{"formula": "amorphous GaZnO_x (Ga/Zn = 2/1)", "case": "Ga atom (bonded to 4 O at 1.79 to 1.91 Å) (the lower in coupling of 2 such), melt-quench model no. 7, without defects", "xc": "HSE06 on r²SCAN geometries", "remark": "such values missed their lab check; a learned potential made the glass", "⁷¹Ga quadrupolar coupling constant C_Q [MHz]": -18.9}
{"formula": "amorphous GaZnO_x (Ga/Zn = 5/1)", "case": "Ga atom (bonded to 6 O; 3.63 Å from the defect) at an O vacancy with two H 2.7 and 4.2 Å away (charge +2; as one H on metal and a hydroxyl; the missing O was bonded to 3 Ga; the metals nearest to the vacant site are Ga at 2.0 Å, Ga at 2.1 Å, Ga at 2.4 Å, Ga at 2.8 Å and Ga at 3.4 Å)", "xc": "r²SCAN", "remark": "such values missed their lab check; a learned potential made the glass", "⁷¹Ga quadrupolar coupling constant C_Q [MHz]": 18.5, "electric field gradient asymmetry parameter": 0.06}
{"formula": "amorphous Ga-Zn oxide (Ga:Zn = 1:1)", "case": "Ga atom (with a share of the trapped electrons; neighbours O at 1.89, 1.89 and 1.90 Å; nearest metal Zn at 2.51 Å; 3.22 Å from the defect) at interstitial H (charge -1; as a hydroxyl; nearest metals Zn at 2.5 Å, Ga at 2.5 Å, Zn at 2.5 Å, Ga at 2.6 Å and Ga at 3.0 Å)", "xc": "LAK on r²SCAN geometries", "remark": "such values missed their lab check; a learned potential made the glass; metals trap two of the electrons; includes a lasting rearrangement of the glass", "⁷¹Ga quadrupolar coupling constant C_Q [MHz]": -14.0, "electric field gradient asymmetry parameter": 0.43}
{"formula": "amorphous InGaO_x (In/Ga = 1/5)", "case": "Ga atom (with a share of the trapped electrons; neighbours O at 1.88, 1.88 and 1.93 Å; nearest metal Ga at 2.47 Å; 1.5 Å from the defect) at an O vacancy with one H 2.8 Å away (charge -1; as H on metal; the missing O was bonded to 3 Ga; the metals nearest to the vacant site are Ga at 1.5 Å, Ga at 1.7 Å, Ga at 2.2 Å, Ga at 3.2 Å and Ga at 3.3 Å)", "xc": "r²SCAN", "remark": "such values missed their lab check; a learned potential made the glass; metals trap two of the electrons, and in HSE06 such forms are almost never as stable as charge +1", "⁷¹Ga quadrupolar coupling constant C_Q [MHz]": -17.7, "electric field gradient asymmetry parameter": 0.77}
{"formula": "amorphous InGaO_x (In/Ga = 1/2)", "case": "Ga atom (neighbours O at 1.80, 1.92 and 1.93 Å; H at 1.53 Å; nearest metal Ga at 2.89 Å; 1.53 Å from the defect) at an O vacancy holding two H (charge +2; as one H on metal and a hydroxyl; the missing O was bonded to 2 In and 1 Ga; nearest metals Ga at 1.9 Å, In at 2.3 Å, In at 2.4 Å, In at 3.4 Å and Ga at 3.5 Å)", "xc": "HSE06 on r²SCAN geometries", "remark": "such values missed their lab check; a learned potential made the glass; includes a lasting rearrangement of the glass", "⁷¹Ga quadrupolar coupling constant C_Q [MHz]": 35.6, "electric field gradient asymmetry parameter": 0.87}
{"formula": "amorphous In-Ga oxide (In:Ga = 1:1)", "case": "Ga atom (bonded to 4 O; 3.64 Å from the defect) at an O vacancy holding two H (charge 0; as two H on metals; the missing O was bonded to 3 Ga; nearest metals Ga at 1.6 Å, Ga at 2.1 Å, Ga at 2.4 Å, In at 3.3 Å and Ga at 3.4 Å)", "xc": "LAK on r²SCAN geometries", "remark": "such values missed their lab check; a learned potential made the glass; includes a lasting rearrangement of the glass", "⁷¹Ga quadrupolar coupling constant C_Q [MHz]": 16.6}
{"formula": "amorphous In-Ga-Zn-O (In:Ga:Zn = 2:3:1)", "case": "Ga atom (bonded to 4 O; 3.59 Å from the defect) at an O vacancy holding one H (charge -1; as H on metal; the missing O was bonded to 3 In and 1 Ga; nearest metals Ga at 2.0 Å, In at 2.3 Å, In at 2.3 Å, In at 2.4 Å and Ga at 2.8 Å)", "xc": "LAK on r²SCAN geometries", "remark": "such values missed their lab check; a learned potential made the glass; it may ionize in a larger cell; metals trap two of the electrons, and in HSE06 such forms are almost never as stable as charge +1; includes a lasting rearrangement of the glass", "⁷¹Ga quadrupolar coupling constant C_Q [MHz]": -7.7}
{"formula": "amorphous In-Ga-Zn oxide (In:Ga:Zn = 1:1:2)", "case": "Ga atom (bonded to 4 O; 2.61 Å from the defect) at interstitial H (charge +1; as a hydroxyl; nearest metals Zn at 2.4 Å, Zn at 2.6 Å, Ga at 2.6 Å, In at 2.8 Å and Ga at 2.8 Å)", "xc": "r²SCAN", "remark": "such values missed their lab check; a learned potential made the glass", "⁷¹Ga quadrupolar coupling constant C_Q [MHz]": -16.8, "electric field gradient asymmetry parameter": 0.65}
{"formula": "Ga2O3 in the amorphous phase", "case": "Ga atom (with a share of the trapped electrons; neighbours O at 1.84, 1.88 and 1.95 Å; nearest metal Ga at 2.42 Å; 2.97 Å from the defect) at interstitial H (charge -1; as a hydroxyl; nearest metals Ga at 2.4 Å, Ga at 2.5 Å, Ga at 2.8 Å, Ga at 3.0 Å and Ga at 3.0 Å)", "xc": "LAK on r²SCAN geometries", "remark": "such values missed their lab check; a learned potential made the glass; metals trap two of the electrons; includes a lasting rearrangement of the glass", "⁷¹Ga quadrupolar coupling constant C_Q [MHz]": -25.7, "electric field gradient asymmetry parameter": 0.63}
{"formula": "amorphous GaZnO_x (Ga/Zn = 1/5)", "case": "Ga atom (neighbours O at 1.84, 1.85 and 1.86 Å; H at 1.62 Å; nearest metal Zn at 3.01 Å; 1.62 Å from the defect) at an O vacancy holding one H (charge +1; as H on metal; the missing O was bonded to 2 Ga and 1 Zn; nearest metals Ga at 1.7 Å, Zn at 2.0 Å, Ga at 2.9 Å, Zn at 3.1 Å and Ga at 3.4 Å)", "xc": "HSE06 on r²SCAN geometries", "remark": "such values missed their lab check; a learned potential made the glass", "⁷¹Ga quadrupolar coupling constant C_Q [MHz]": 8.2, "electric field gradient asymmetry parameter": 0.79}
{"formula": "amorphous In-Ga-Zn-O (In:Ga:Zn = 4:1:1)", "case": "Ga atom (bonded to 4 O at 1.79 to 1.93 Å), melt-quench model no. 5, without defects", "xc": "r²SCAN", "remark": "such values missed their lab check; a learned potential made the glass", "⁷¹Ga quadrupolar coupling constant C_Q [MHz]": 25.6, "electric field gradient asymmetry parameter": 0.76}
{"formula": "amorphous In-Ga-Zn oxide (In:Ga:Zn = 1:3:2)", "case": "Ga atom (bonded to 4 O; 3.66 Å from the defect) at an O vacancy holding two H (charge 0; as two H on metals; the missing O was bonded to 2 Ga and 2 Zn; nearest metals Zn at 1.9 Å, Ga at 2.0 Å, Ga at 2.1 Å, Zn at 2.4 Å and Zn at 3.4 Å)", "xc": "r²SCAN", "remark": "such values missed their lab check; a learned potential made the glass", "⁷¹Ga quadrupolar coupling constant C_Q [MHz]": -17.0, "electric field gradient asymmetry parameter": 0.42}